Compound; Symmetry; System; Functional; Computed minimum direct energy gap [eV]; measured
rhombohedral Pb4GeSeTe4(11-20) surface; R3m; film 8.8 angstroms in thickness; GGA-PBE; 0.880; -
monoclinic CdHgZnTe3(010) surface; Cm; film 6.9 angstroms in thickness; GGA-PBEsol; 1.194; -
monoclinic ordered In0.75Ga0.25S; Cm; two-dimensional (2D) nanosheet, 2-layer stack; rev-vdW-DF2; 1.357; -
trigonal HgZnBiBr(11-20) surface; P3m1; film 7.0 angstroms in thickness; GGA-PBEsol; 0.763; -
h-MgO; P63/mmc; (11-20) surface, 5.2 Å film; HSE06@PBE; 4.545; bulk MgO (rock-salt, Fm-3m): band gap 7.8 eV (approximate)
WZ AlAs(11-20) surface; -; film 16.0 angstroms in thickness; GGA-PBE; 1.645; bulk AlAs (zincblende, F-43m): smallest direct gap 2.95 eV (300 K)
monoclinic LaLuO3(001) surface; P2_1/m; film 13.3 angstroms in thickness; PBE0@PBE; 4.955; bulk LaLuO3 (perovskite, Pnma): optical gap 5.6 eV
orthorhombic ordered W0.5Mo0.5O3; Amm2; two-dimensional (2D) nanosheet, thickness 1 layer; HSE; 1.856; -
LaOBiTe2; P4/nmm; (110) surface, 8.5 Å film; GGA-PBEsol; 0.379; -
NaCl-type BaTe(110) surface; -; film 4.9 angstroms in thickness; HSEsol; 3.145; -
monoclinic ordered SnS0.6Se1.4; Cm; -; HSE06@PBE; 1.284; -
B1 PbS(001) surface; -; film 8.9 angstroms in thickness; WC; 0.900; bulk PbS (rocksalt, Fm-3m): smallest direct gap 0.41 eV (300 K)